Q: What does r2SCAN meta-GGA give for trigonal AgGa2 in P-3m1, no. 164?
A: The small-sphere absorption in water over the 400–700 nm range is 5.6 μm²/μm³ and the small-sphere absorption in water over the 700–1350 nm range is 2.4 μm²/μm³.

Task: estimate the r2SCAN meta-GGA result for cubic Y3Pd20P6 in Fm-3m, no. 225.
Answer: small-sphere absorption in water over the 400–700 nm range 19 μm²/μm³ and small-sphere absorption in water over the 700–1350 nm range 6.0 μm²/μm³